Within DFT-r2SCAN, Pd5CaSb3 in Cmcm is found to have a ρλ product along the least favorable axis of 39.8 ×10⁻¹⁶ Ω m².
Within DFT-r2SCAN, Pt3Gd5 in P63/mcm is found to have a ρλ product along the least favorable axis of 33.5 ×10⁻¹⁶ Ω m² and a charge-current spin polarization Pj of 7 %.
Within DFT-r2SCAN, AlMgBa2Si2 in Ibam is found to have a ρλ product along the least favorable axis of 45.9 ×10⁻¹⁶ Ω m² and a charge-current spin polarization Pj of 16 %.
Within DFT-r2SCAN, Pd2GeSb in P21/c is found to have a ρλ product along the least favorable axis of 19.7 ×10⁻¹⁶ Ω m².
Within r²SCAN+rVV10, SnMnS3 in Pnma is found to have a ρλ product along the least favorable axis of 106 ×10⁻¹⁶ Ω m² and a charge-current spin polarization Pj of 84 %.
Within DFT-r2SCAN, InRhY2 in P4/mmm is found to have a ρλ product along the least favorable axis of 33.4 ×10⁻¹⁶ Ω m².
AlPd6Mg3 in P21/m was studied in DFT-r2SCAN, where its ρλ product along the least favorable axis equals 26.0 ×10⁻¹⁶ Ω m².
Within r²SCAN+rVV10, CaEuAu2Bi2 in P3m1 is found to have a ρλ product along the least favorable axis of 404 ×10⁻¹⁶ Ω m² and a charge-current spin polarization Pj of -20 %.
Within DFT-r2SCAN, MoTi5 in P-1 is found to have a ρλ product along the least favorable axis of 19.9 ×10⁻¹⁶ Ω m².
Ni2Mg3Tb2 in Cmmm was studied in DFT-r2SCAN, where its ρλ product along the least favorable axis equals 16.3 ×10⁻¹⁶ Ω m².
Within DFT-r2SCAN, YNi4Ga8 in I4/mmm is found to have a ρλ product along the least favorable axis of 16.8 ×10⁻¹⁶ Ω m².
Within DFT-r2SCAN, InMg2 in P-1 is found to have a ρλ product along the least favorable axis of 11.0 ×10⁻¹⁶ Ω m².
Within DFT-r2SCAN, TiEu3O6 in Cmc21 is found to have a ρλ product along the least favorable axis of 387 ×10⁻¹⁶ Ω m² and a charge-current spin polarization Pj of 100 %.
Mn9Nb2Ta in R-3m was studied in DFT-r2SCAN, where its ρλ product along the least favorable axis equals 42.5 ×10⁻¹⁶ Ω m².
Pt4Sr3Ge2 in C2/m was studied in DFT-r2SCAN, where its ρλ product along the least favorable axis equals 84.7 ×10⁻¹⁶ Ω m².
Within DFT-r2SCAN, Pt4FeCa2Ge3 in P-4m2 is found to have a ρλ product along the least favorable axis of 35.2 ×10⁻¹⁶ Ω m² and a charge-current spin polarization Pj of 46 %.
Within DFT-r2SCAN, Zn3Pd2Sr in Cmcm is found to have a ρλ product along the least favorable axis of 39.0 ×10⁻¹⁶ Ω m².
Within DFT-r2SCAN, Zn6Hf2Y in P6/mmm is found to have a ρλ product along the least favorable axis of 18.6 ×10⁻¹⁶ Ω m².
Ag3AuF8 in C222 was studied in DFT-r2SCAN, where its ρλ product along the least favorable axis equals 254 ×10⁻¹⁶ Ω m².
RuRhP in Pnma was studied in DFT-r2SCAN, where its ρλ product along the least favorable axis equals 30.5 ×10⁻¹⁶ Ω m².
Within DFT-r2SCAN, Sn2Pd2La in C2/m is found to have a ρλ product along the least favorable axis of 15.9 ×10⁻¹⁶ Ω m².
Ga2Ni4LaSr2 in C2/m was studied in DFT-r2SCAN, where its ρλ product along the least favorable axis equals 35.1 ×10⁻¹⁶ Ω m².
Sn2CoZr6 in P-62m was studied in DFT-r2SCAN, where its ρλ product along the least favorable axis equals 35.9 ×10⁻¹⁶ Ω m².
Within DFT-r2SCAN, Ag5Co2La4 in P2/m is found to have a ρλ product along the least favorable axis of 29.9 ×10⁻¹⁶ Ω m² and a charge-current spin polarization Pj of 41 %.
Within DFT-r2SCAN, AlCaSi2 in P-3m1 is found to have a ρλ product along the least favorable axis of 92.1 ×10⁻¹⁶ Ω m².
Within DFT-r2SCAN, Zn2Pt3Ti in P4/mmm is found to have a ρλ product along the least favorable axis of 15.8 ×10⁻¹⁶ Ω m².
Within DFT-r2SCAN, YHf3Ru4 in R-3m is found to have a ρλ product along the least favorable axis of 16.9 ×10⁻¹⁶ Ω m².
Within r²SCAN+U, Ni2ScSnO6 in R3 is found to have a ρλ product along the least favorable axis of 51.9 ×10⁻¹⁶ Ω m² and a charge-current spin polarization Pj of 100 %.
Within DFT-r2SCAN, Ga4CuNi3La2 in P-4m2 is found to have a ρλ product along the least favorable axis of 23.7 ×10⁻¹⁶ Ω m².
Within DFT-r2SCAN, ZnCuSb2 in P-3m1 is found to have a ρλ product along the least favorable axis of 9.62 ×10⁻¹⁶ Ω m².
Nb2O3 in C2/c was studied in DFT-r2SCAN, where its ρλ product along the least favorable axis equals 63.6 ×10⁻¹⁶ Ω m².
Ba3SrCa4 in I4/mmm was studied in DFT-r2SCAN, where its ρλ product along the least favorable axis equals 43.5 ×10⁻¹⁶ Ω m² and its charge-current spin polarization Pj equals 4 %.